Computed values

In the lab, NaI (Fm-3m) shows an ionisation energy of 7.26 eV (photoelectric threshold). Calculations on the (110) surface plane of rock-salt NaI (11.3 Å film) with vdW-DF-cx yield an ionization potential of 5.61 eV. Calculations on ZrHf5C3N3 (space group Cm) with PET-MAD-S 1.6 (machine-learned potential) yield a ΔH_f of -1.59 eV/atom. With GGA-PBEsol, we obtain for TaNbN (space group P31m) a density of states N(E) averaged over approximately E_F ± 0.4 eV of 0.399 states/eV per atom. Calculations on a sheet of MgPb₃I₈ (space group P2/m, monoclinic) (2 layers) with PBE+D3 yield a CBM depth below vacuum of 3.57 eV.